HSE06 (partly with r²SCAN force constants) + T-matrix and Boltzmann transport run on ZnInGaO4 (R3m), Sr replacing Ga (Sr_{Ga}), modeled as ordered, 1 x 10^20 defects per cm^3 of charge -1, ignoring phonon scattering by free carriers, mean over all directions (remark: the same calculation in r2SCAN missed its lab check on dopants that give free carriers; the defect's scattering is probably a little low; the real, disordered material conducts heat much less well; probably a little high, from the phonon mesh) finished: suppression of the phonon thermal conductivity at 300 K = 23 %, 300 K thermal resistivity rise due to defects = 12 m K/kW